DFT results

compound, space group, case, functional, result
As4CdIn2Sn, No. 121, -, HISS, electron effective mass m* 0.04 m_0
germanium antimonide, No. 225, -, DFT-PBEsol, electron-phonon coupling constant λ 0.932; electronic MFP λ_e (T = 300 K) 7.061 nm
gallium germanium telluride, No. 12, +1.5% [100] uniaxial strain, PBE0-1/3, calculated minimum direct band gap 1.626 eV
strontium hexafluoroplumbate, No. 148, same cell size and shape as BaPbF6, PBEsol+D3(BJ), calculated minimum direct band gap 3.050 eV